Crystal & System & Functional & Remark & Result \\
\hline
amorphous Ga2O3 & Ga atom (bonded to 4 O; 2.48 Å from the defect) at interstitial H (charge -1; as a hydroxyl; nearest metals Ga at 2.5 Å, Ga at 2.5 Å, Ga at 2.8 Å, Ga at 3.0 Å and Ga at 3.0 Å) & LAK on r2SCAN geometries & such values missed their lab check; a learned potential made the glass; metals trap two of the electrons, and in HSE06 such forms are almost never as stable as charge +1; includes a lasting rearrangement of the glass & ⁷¹Ga quadrupolar coupling constant C_Q -11.7 MHz \\
CH adsorbed on Al-terminated Al3Ti(110) & - & optB88-vdW//rev-vdW-DF2 & the same calculation in rev-vdW-DF2 missed its lab check & formation energy referenced to gas-phase CH4 and H2 1.17 eV \\
AlN, layered hexagonal, buckling suppressed by constraint, La dopant on 16.7% of cation sites & Al40La8N48 SQS supercell, one configuration, coherent with wurtzite (0001) at -2% biaxial strain & r2SCAN+rVV10 & - & average Bader charge of Al 2.48 e; average Bader charge of La 1.82 e; average Bader charge of N -2.37 e \\
Ru thermal ALD process Ru(EtCp)2/O2 on Ru(0001) & doses: 10 Pa for 2 s then 100 Pa for 10 s, with 5 s purges & a mean-field microkinetic model on optB88-vdW//rev-vdW-DF2 (worse than guessing on published processes) & this model missed its lab check; the model has no sink for the precursor's carbon, so any that stays limits growth; self-limited growth, with solid RuO2 favoured & net Ru atom uptake per ALD cycle at 300 °C 1.4 atoms/nm² \\
zircon-type ZrSiO4 & O vacancy defect, lowest-energy configuration for each charge state & DD-r2SCAN & the supercell may bias an open shell's anisotropy; not checked against measurements & lowest principal value of the force dipole tensor at defect charge q = -1, Fermi level at the top of the valence band (positive when it dilates the crystal) -4.6 eV; intermediate principal component of the defect elastic dipole in charge state -1, Fermi energy at the valence-band maximum, positive for a defect that expands the host 2.7 eV; maximum eigenvalue of the elastic dipole tensor P_ij for q = -1 and E_F = E_VBM (positive = expansive) 3.8 eV \\
rutile-type TiO2 with 2 substitutional Al on the Ti sublattice and 1 vacancy on the O sublattice per 8-formula-unit cell & epitaxial (001) film at a biaxial strain of 0%, most stable of the arrangements tested, Cm phase & HSE06 on r2SCAN+rVV10 geometries & not checked against measurements & calculated band gap 3.8 eV \\
the reaction AlH(CH3)2* → Al(CH3)2* + H* on Al/Sc-terminated Al3Sc(111) precovered with 16.4 Al per nm² & 1.16 nm² cell & harmonic transition-state theory on rev-vdW-DF2 & this method missed its lab check on clean surfaces' barriers; the surface itself rearranges; the layer rearranges into a lower form than its reference; an adsorbed state may be short-lived; the barrier may be too high, as the path starts above the reactants' lowest state; counts from the reactant's rearranged layer & 200 °C forward rate constant, log10(k/s⁻¹) 8.8; 300 °C forward rate constant, log10(k/s⁻¹) 9.6; 400 °C forward rate constant, log10(k/s⁻¹) 10.2; log10 of the reverse rate constant in s⁻¹ at 300 °C, per site at unit coverages 10.4 \\
O-vacancy defect near the SiO2/Si(001) interface, structure 2 & 5.0 Å into the amorphous SiO2 from interface 1, total charge 0, reaction: Si-Si + H2O → Si-OH + H-Si & HISS & one path at one site in one model; may include a change elsewhere in the stack; not checked against measurements & forward reaction barrier 1.38 eV; backward barrier 3.38 eV; E_FS − E_IS -1.99 eV \\
aqueous cleavage of the In-O bond of In(OH)2(H2O)-OGa(OH)2(H2O) (a cluster model of an oxide of In, Ga, Zn or Sn, such as IGZO or ITO) by F⁻ & with 3 extra explicit water molecules and 1 M etchant, route where the new group first attaches to the metal & PBE0-D3(BJ)/SMD//B3LYP-D4 & this method missed its lab check; the change with temperature is unreliable; the metal has fewer neighbors than in many solids, so may react far more easily than its film; the metal may hold too few waters; ωB97M-V's barriers on metals are below measured ones; forms with a further bridge, which can be much lower, were left out & decadic logarithm of the Eyring–Polanyi rate per bond in s⁻¹ at 80 °C with etchant at 1 mol dm⁻³ 8.5 \\
α-cristobalite SiO2(101) surface with 4.9 single silanol groups per nm² & band of the bend of CH bonded to two C and Hf (the 6th highest in wavenumber of 6 such; 3 modes per cell) at the reacting site after the step O-Hf(C5H5)(NMe2)2* → O-HfH(C5H5)(NMe2)* + MeN=CH2 (earlier: HfCp(NMe2)3 binds at O-H and loses NMe2 as HNMe2), A_cell = 1.6 nm² & PBEsol & such values missed their lab check in r2SCAN+rVV10; the product may have lower forms & intensity-weighted centroid of the harmonic frequencies 798 cm^-1 \\
amorphous multicomponent oxide with In, Ga and Zn cations in a mole ratio of 3:1:1 & Zn atom (bonded to 4 O; 3.91 Å from the defect) at an O vacancy (charge 0; the missing O was bonded to 2 In and 1 Zn; nearest metals In at 2.0 Å, Zn at 2.1 Å, In at 2.6 Å, In at 2.7 Å and Ga at 3.4 Å) & r2SCAN & such values missed their lab check; a learned potential made the glass; it may ionize in a larger cell & ⁶⁷Zn C_Q 16.3 MHz; quadrupolar asymmetry parameter η_Q 0.59 \\
O-covered W(110) (0.9 O atoms per nm² on the terrace) & etch step *W + *O → WO(g) (the W is an adatom, and takes O from the terrace), A = 1.13 nm² per surface cell & RPBE//r2SCAN+rVV10 & not checked against measurements; a higher saddle may lie on the way & activation energy E_a 1.33 eV; reverse activation barrier relative to the adsorbed products 0.52 eV \\
gas-phase reaction between RuOF4 and BH3 yielding the addition product RuH(BH2O)F4 & - & ωB97M-V//ωB97X-D3(BJ) (ωB97X-V for some structures) & not checked against measurements; spin-contaminated; a species has a lower, rearranged form & enthalpy of reaction at 298 K -165.3 kJ mol⁻¹; ΔG of reaction at 100 °C and 1 bar -137.8 kJ mol⁻¹; ΔG of reaction at 200 °C and 1 bar -129.6 kJ mol⁻¹; ΔG of reaction at 300 °C and 1 bar -121.4 kJ mol⁻¹; ΔG of reaction at 400 °C and 1 bar -113.4 kJ mol⁻¹ \\
gas-phase dissociation GeH2(NMe2) → GeH(NMe2) + H & - & B2GP-PLYP-D3(BJ)//ωB97X-D3(BJ) & not checked against measurements & bond dissociation energy at 0 K 1.62 eV \\
amorphous In-Zn oxide (In:Zn = 1:2) & O atom (bonded to 2 In and 2 Zn; 3.16 Å from the defect) at an O vacancy holding one H (charge +1; as H on metal; the missing O was bonded to 4 In; nearest metals In at 1.9 Å, In at 2.2 Å, In at 2.5 Å, Zn at 2.9 Å and In at 2.9 Å) & r2SCAN & such values missed their lab check; a learned potential made the glass & ¹⁷O QCC (C_Q) 2.72 MHz; quadrupolar asymmetry parameter η_Q 0.50 \\
surface decomposition of SiHF2* to SiHF* + F* on the Si termination of TaSi2(10-12) & - & r2SCAN+rVV10//rev-vdW-DF2 & the same calculation in rev-vdW-DF2 missed its lab check; the surface itself rearranges & activation energy from the adsorbed reactant 0.28 eV \\